DFT results

aluminum nitride, Hf–Ti complex (Hf_Al–Ti_Al), charge -1, spin 3/2, about C1 symmetry, nucleus: N with 4 Al at 1.87 to 1.92 Å, 3.53 Å from the atom with the most spin
functional: HSE06
remark: the ground state is unsure
isotropic ¹⁴N hfcc: 4.78 MHz
nitrogen-14 anisotropic hyperfine parameter (A∥ − a)/2: 0.47 MHz
¹⁴N quadrupole coupling constant e²qQ/h: -0.19 MHz
EFG asymmetry parameter η: 0.18
net spin within the atom's Voronoi cell: 0.042 electrons
s-orbital spin population in the atom's PAW sphere: 0.005 electrons